DFT results

DFT (PBEsol) predicts that a neutral Mg-on-Zn antisite (site 2 of 3) in MgCd2Zn3S6 (P3m1) (48-atom cell, from the pure elements) has a formation energy of -1.20 eV.

PET-OMat-S (machine-learned potential) gives the neutral Ba self-interstitial in CdBa₂Sb₂ (Cmc2₁) (30-atom simulation cell, with respect to the elemental phases) a formation energy of 0.64 eV.

r2SCAN meta-GGA gives the neutral In vacancy in In₂Pd (I4/mcm) (24-atom cell, In-rich growth conditions) a formation energy of 1.09 eV.

optB88-vdW gives a neutral Ga vacancy (site 1 of 3) in Sc4PdGa3 (Pmm2) (32-atom cell, from the pure elements) (remark: doubtful: it includes the strain energy of another functional's geometry) a formation energy of 1.94 eV.

HSE06 hybrid DFT gives neutral In on the Au site in In₂AuTi (P4/mmm) (32-atom simulation cell, with respect to the elemental phases) (remark: doubtful: it includes the strain energy of another functional's geometry) a formation energy of 0.50 eV.

PET-OMat-S (machine-learned potential) gives the neutral Sb vacancy in Ga₃Nb₃Ti₇Sb₃ (P6̄2m) (32-atom simulation cell, with respect to the elemental phases) a formation energy of 3.51 eV.

PET-MAD-S 1.6 (machine-learned potential) predicts that the neutral Mo vacancy (next to 8 Mo) in Mo₂Ta (P3̄m1) (36-atom cell, Mo-rich growth conditions) has a formation energy of 4.48 eV.

r2SCAN+rVV10 predicts that the neutral O vacancy (site 1 of 4) in VZrO₄ (C2/m) (36-atom simulation cell, with respect to the elemental phases) (remark: doubtful: it includes the strain energy of another functional's geometry) has a formation energy of 5.88 eV.

SOGGA gives a neutral Sc vacancy in ScZnCrO4 (Imma) (28-atom cell, from the pure elements) a formation energy of 8.24 eV.

r2SCAN meta-GGA predicts that neutral B on the C site (site 2 of 2) in YLaBC₂ (I4mm) (25-atom simulation cell, with respect to the elemental phases) has a formation energy of 0.49 eV.

r2SCAN+rVV10 gives the neutral P vacancy (site 4 of 5) in Al₃GaInP₅ (Cm) (30-atom simulation cell, with respect to the elemental phases) (remark: doubtful: it includes the strain energy of another functional's geometry) a formation energy of 4.65 eV.

SevenNet-l3i5 (machine-learned potential) predicts that neutral Au on the Mg site (11-fold site) in ZnAu₂Mg₄ (R3̄m) (28-atom simulation cell, with respect to the elemental phases) has a formation energy of 0.11 eV.